Computed values

When the reaction Co(tmeda)Cl2* → CoCl2* + tmeda* on Co/Si-terminated CoSi(100) (tmeda: tetramethylethylenediamine) is calculated with rev-vdW-DF2 (remark: this method puts whole depositions too far uphill), the reaction energy (each species adsorbed separately) is -0.19 eV. When H atom transfer from adsorbed CH3C(O)CHCC to the Si-terminated CoSi2(111) surface, leaving CH2C(O)CHCC* is calculated with RPBE//rev-vdW-DF2 (remark: not checked against measurements; the surface itself rearranges), the reaction energy (each species adsorbed separately) is 0.93 eV. When the elementary step CH2CHC(O)CHCCC* + O* → CH2CC(O)CHCCC* + OH* on Ir(211) is calculated with rev-vdW-DF2 (remark: not checked against measurements), the reaction energy (each species adsorbed separately) is 0.36 eV. When AlCl3F* ⟶ AlCl2F* + Cl* at the Al-terminated (110) facet of γ-phase TiAl is calculated with optB88-vdW//rev-vdW-DF2 (remark: this method puts whole depositions too far uphill), the reaction energy (each species adsorbed separately) is -0.19 eV. We ran rev-vdW-DF2 on the surface reaction MoOCl4_ads → MoOCl3_ads + Cl_ads on single-crystal Mo(110) (remark: this method puts whole depositions too far uphill) and found that its reaction energy (each species adsorbed separately) is -1.06 eV. When I atom transfer from adsorbed AlClI3 to the Al-terminated Al3Ta(110) surface, leaving AlClI2* is calculated with r²SCAN+rVV10//rev-vdW-DF2 (remark: this method puts whole depositions too far uphill; a bond is so stretched that an adsorbate may be little more than its pieces), the reaction energy (each species adsorbed separately) is -0.84 eV. When the reaction HfI4 → HfI3* + I* on clean TiN(100) surface (1.16 nm² supercell) is calculated with optB88-vdW//r²SCAN+rVV10 (remark: not checked against measurements), the reaction energy (from the separated reactants to the adsorbed products) is -2.59 eV. We ran HSE06-D3(BJ)//r²SCAN+rVV10 on the etch step (*Ge)GeCl3 + *Ge-Cl → *Ge-*Ge + GeCl4(g), where the two that stay were already bonded before the step (GeCl4 leaving, with a neighbour's Cl; once the site has reacted with 2 HCl) on Ge(100)-(2×1) passivated with one Cl per dimer atom (two per dimer) (1.28 nm² surface cell) (remark: r2SCAN+rVV10 missed its lab check on desorption; includes the strain of a crowded layer) and found that its reaction energy (to the separated products) is 1.35 eV and its desorption energy of the gaseous product is 0.49 eV. We ran rev-vdW-DF2 on HCN* dissociation to CN* + H* over Si-terminated TiSi(210) (lattice constants b < c < a) (remark: not checked against measurements) and found that its reaction energy (each species adsorbed separately) is 0.28 eV. We ran RPBE//rev-vdW-DF2 on the reaction Ta(N(CH3)2)3(NH)* → Ta(N(CH3)2)3* + NH* on N-terminated ε-TaN(10-11) (remark: this method puts whole depositions too far uphill) and found that its reaction energy (each species adsorbed separately) is 0.05 eV. We ran r²SCAN+rVV10//rev-vdW-DF2 on RuCl4* → RuCl3* + Cl* on Ru/Si-terminated RuSi(110) with the CsCl structure (remark: this method puts whole depositions too far uphill; may be bound too weakly, as this method favours another spin) and found that its reaction energy (each species adsorbed separately) is 0.07 eV. We ran RPBE//rev-vdW-DF2 on the reaction Al(CH3CH(CH2)CH3)3Cl* → Al(CH3CH(CH2)CH3)3* + Cl* on Al-terminated Al3Ti(110) (remark: this method puts whole depositions too far uphill) and found that its reaction energy (each species adsorbed separately) is 0.31 eV. When the reaction H* + Cl* → HCl(g) (recombinative desorption) at the two atoms of one dimer (Si-H and Ge-Cl) on clean Si(001)-(2×1) apart from the reaction site (2.36 nm² surface cell) is calculated with r²SCAN+rVV10 (remark: not checked against measurements), the reaction energy (to the separated products) is 2.31 eV. We ran rev-vdW-DF2 on CH3O* → HCHO* + H* on the Al-terminated θ-CuAl2(001) surface (remark: not checked against measurements) and found that its reaction energy (each species adsorbed separately) is 0.16 eV. We ran rev-vdW-DF2 on loss of a C atom from CH2C* to the Al/Co-terminated CoAl(110) surface, leaving CH2* + C* (remark: not checked against measurements) and found that its reaction energy (each species adsorbed separately) is 0.72 eV. We ran r²SCAN+rVV10//rev-vdW-DF2 on the conversion of Al(CH3CH(CH2)CH3)3* and NiCl2* into Al(CH3CH(CH2)CH3)3Cl* and NiCl* on aluminum/nickel-terminated NiAl(110) (remark: this method puts whole depositions too far uphill) and found that its reaction energy (each species adsorbed separately) is 0.32 eV. We ran r²SCAN+rVV10//rev-vdW-DF2 on H atom transfer from adsorbed CH2 to the Si-terminated NbSi2(10-12) surface, leaving CH* (remark: not checked against measurements) and found that its reaction energy (each species adsorbed separately) is -0.18 eV. We ran HSE06-D3(BJ)//r²SCAN+rVV10 on the reaction O-H* + Hf(OiPr)4 → O-Hf(OiPr)3* + iPrOH (Hf(OiPr)4 = tetraisopropoxohafnium) on methylated amorphous SiO2 (a model of SiOCH), with 2.8 Si-CH3 and 1.4 OH per nm² (1.45 nm² cell) (remark: not checked against measurements; one patch of a glass that a learned potential made; the slab may have a lower form) and found that its reaction energy (from the separated reactants to the adsorbed products) is -1.85 eV, its reaction energy (from the separated reactants to the separated products) is -0.95 eV and its desorption energy of the gaseous product is 0.90 eV. We ran rev-vdW-DF2 on H atom transfer from adsorbed SiH2Cl to the Si-terminated NiSi2(111) surface, leaving SiHCl* (remark: not checked against measurements) and found that its reaction energy (each species adsorbed separately) is 0.07 eV. When the reaction Ta(CH3)Cl2* → Ta(CH3)Cl* + Cl* on Si-terminated TaSi2(10-12) is calculated with r²SCAN+rVV10//rev-vdW-DF2 (remark: this method puts whole depositions too far uphill; the surface itself rearranges), the reaction energy (each species adsorbed separately) is 0.03 eV. We ran r²SCAN+rVV10//rev-vdW-DF2 on RhCl(CO)2* dissociation into RhCl(CO)* and CO* on Rh(211) (remark: this method puts whole depositions too far uphill; the slab's lower magnetic state isn't used) and found that its reaction energy (each species adsorbed separately) is -0.55 eV. We ran ωB97M-V//r²SCAN+rVV10 on the reaction O-H* + RuCp2 → O-Ru(C5H5)* + CpH (RuCp2 = bis(cyclopentadienyl)ruthenium) on β-Si3N4(0001) with 6.0 OH and 6.0 NH per nm² (1.50 nm² cell) (remark: not checked against measurements; the slab has a lower form) and found that its reaction energy (from the separated reactants to the adsorbed products) is 0.71 eV, its reaction energy (from the separated reactants to the separated products) is 2.18 eV and its desorption energy of the gaseous product is 1.48 eV. When the reaction H(g) + H* → H2(g) (abstraction by a radical) at a surface Si atom on hydrogen-passivated silicon (001) 2×1 surface at −3.0% strain parallel to the surface (2.22 nm² surface cell) is calculated with RPBE//r²SCAN+rVV10 (remark: not checked against measurements), the reaction energy (from the separated reactants to the separated products) is -1.20 eV, the reaction energy (from the separated reactants to the adsorbed products, before desorption) is -1.16 eV and the desorption energy of the gaseous product is -0.04 eV. When loss of N(CH3)3 from surface-bound AlH3(N(CH3)3), giving AlH3* + N(CH3)3*, on Al/Sc-terminated Al3Sc(111) is calculated with RPBE//rev-vdW-DF2 (remark: this method puts whole depositions too far uphill), the reaction energy (each species adsorbed separately) is 0.14 eV.